At the PBEsol + Landauer transport level, the Σ41 (910)[001] symmetric tilt grain boundary in fcc Al (remark: the same calculation in r2SCAN missed its lab check) shows an ASR (area-specific resistance) of 0.186 fΩ m², an average electron reflection coefficient of 22.2 % and a specific Landauer conductance (per unit area) of 1.197 ×10¹⁵ S/m². At the PBEsol + Landauer transport level, Al-terminated theta-CuAl₂(110) joined to Al₂-terminated theta-CuAl₂(110) through 3.3 × 10¹⁴ atoms cm⁻² of chlorine (bottom layer named first, in-plane close-packed directions parallel) (remark: the same calculation in r2SCAN missed its lab check on sharp joins of pure metals; an idealized interface; may not be converged; a lower structure may exist) shows an ASR (area-specific resistance) of 1.32 fΩ m², an average electron reflection coefficient of 54.8 % and a specific Landauer conductance (per unit area) of 0.4169 ×10¹⁵ S/m². According to PBEsol + Landauer transport, the Σ3 (111)[1-10] symmetric tilt grain boundary in CsCl-type RhAl (remark: the same calculation in r2SCAN missed its lab check on pure metals' clean boundaries; may not be converged) has an ASR (area-specific resistance) of 1.11 fΩ m², an average electron reflection coefficient of 32.3 % and a specific Landauer conductance (per unit area) of 0.2911 ×10¹⁵ S/m². According to LAK + Landauer transport, the bcc Mo(110)/O (7.8 at./nm²)/fcc Cu(111) stack (stack order bottom → top, 11:14 coincidence-lattice match, strained by at most 1.7%, twist angle 4° between consecutive crystals' close-packed rows) (remark: the same calculation in r2SCAN missed its lab check on sharp joins of pure metals; an idealized interface) has an ASR (area-specific resistance) of 1.39 fΩ m², a 1 − T̄ for electrons incident from the lower Mo (T̄ = mean transmission probability) of 60.4 %, an average electron reflection coefficient, incident from the top Cu of 60.9 % and a specific Landauer conductance (per unit area) of 0.4362 ×10¹⁵ S/m². At the PBEsol + Landauer transport level, the Al₃Sc(111)/Cl/Al₃Sc(111) contact (L1_2 leads, 8.1 Cl atoms/nm²) (listed bottom first, close-packed rows parallel across the junction, the two leads twinned) (remark: the same calculation in r2SCAN missed its lab check on sharp joins of pure metals; an idealized interface; a lower structure may exist) shows an ASR (area-specific resistance) of 14.3 fΩ m², an average electron reflection coefficient of 88.5 % and a specific Landauer conductance (per unit area) of 0.06209 ×10¹⁵ S/m². According to r2SCAN + Landauer transport, the (112̄2) twin boundary of MoP with the WC structure (remark: this method missed its lab check on pure metals' clean boundaries) has an ASR (area-specific resistance) of 2.08 fΩ m², an average electron reflection coefficient of 59.2 % and a specific Landauer conductance (per unit area) of 0.2845 ×10¹⁵ S/m². At the r2SCAN + Landauer transport level, a pair of C11b MoSi₂(110) leads with 2.8 × 10¹⁴ atoms cm⁻² of O between them (bottom layer named first, in-plane close-packed directions parallel) (remark: this method missed its lab check on sharp joins of pure metals; an idealized interface; sensitive to the cell, as the crystal has few channels) shows an ASR (area-specific resistance) of 2.56 fΩ m², an average electron reflection coefficient of 22.4 % and a specific Landauer conductance (per unit area) of 0.08716 ×10¹⁵ S/m². At the r2SCAN + Landauer transport level, the Σ33 (441)[1-10] symmetric tilt grain boundary in bcc W (remark: this method missed its lab check; may not be converged) shows an ASR (area-specific resistance) of 1.50 fΩ m², an average electron reflection coefficient of 55.1 % and a specific Landauer conductance (per unit area) of 0.3664 ×10¹⁵ S/m². According to PBEsol with spin–orbit coupling + Landauer transport, the Σ17(530)[001] symmetric tilt interface in a bicrystal of fcc Au (remark: the same calculation in r2SCAN missed its lab check) has an ASR (area-specific resistance) of 0.195 fΩ m², an average electron reflection coefficient of 14.9 % and a specific Landauer conductance (per unit area) of 0.7612 ×10¹⁵ S/m². According to LAK + Landauer transport, the Ti-terminated rock-salt TiN(111) / bcc Mo(110) junction (bottom layer first, 9 lower to 10 upper surface cells, strain at most 0.7%, close-packed rows parallel) (remark: the same calculation in r2SCAN missed its lab check on sharp joins of pure metals; an idealized interface) has an ASR (area-specific resistance) of 1.50 fΩ m², an average reflected fraction of electrons incident from the lower TiN crystal of 67.6 %, an average electron reflection coefficient, incident from the top Mo of 61.2 % and a specific Landauer conductance (per unit area) of 0.4289 ×10¹⁵ S/m². At the PBEsol with spin–orbit coupling + Landauer transport level, the Σ21 (541)[-111] symmetric tilt grain boundary in fcc Ir (remark: the same calculation in r2SCAN missed its lab check) shows an ASR (area-specific resistance) of 0.477 fΩ m², an average electron reflection coefficient of 47.8 % and a specific Landauer conductance (per unit area) of 1.004 ×10¹⁵ S/m². At the LAK + Landauer transport level, the hcp-Ru (325̄3) twin GB (remark: the same calculation in r2SCAN missed its lab check) shows an ASR (area-specific resistance) of 0.674 fΩ m², an average electron reflection coefficient of 51.8 % and a specific Landauer conductance (per unit area) of 0.7682 ×10¹⁵ S/m².